Calculated properties

ordered Hf0.25Zr0.75O2 (space group P4/mmm) by GGA-PBE => theoretical E_g (direct) 3.533 eV
ScNbO4 (space group Cmmm) by GGA-PBE => a 6.701 Å, b 6.919 Å, cell length c 3.134 Å, ρ 4.613 g/cm³, mean nearest-neighbour (NN) spacing 2.008 Å, shortest Nb nearest-neighbour distance 1.967 Å